| formula | case | functional | remark | ¹⁷O quadrupolar coupling constant C_Q [MHz] | quadrupolar asymmetry |
|---|---|---|---|---|---|
| a-InGaZnO₄ (low density, 4.75 g/cc) | O atom (bonded to 2 Ga and 1 Zn at 1.83 to 2.03 Å), defect-free, quenched sample 2 | DFT (r2SCAN) | such values missed their lab check; a learned potential made the glass | 5.42 | 0.58 |